Computed values

GaNi6Zn8 [R-3, No. 148] by r2SCAN+rVV10 => N(E) within ~0.4 eV of EF 0.494 states/eV per atom
MoNbP3Ta [Cm, No. 8], neutral tantalum on the molybdenum site, simulation box of 36 atoms by GGA-PBEsol => N(E) within ~0.4 eV of EF 0.343 states/eV per atom